[PET-OMat-S+D3(BJ) (machine-learned potential)] InAlPAs [Pm], (010) surface, 10.2 Å film: specific surface energy = 0.83 J m⁻²
[PET-OMat-S (machine-learned potential)] (100)-oriented Fe2CoNi3 surface [C2], 6.1 Å thin film: specific surface energy = 2.08 J m⁻²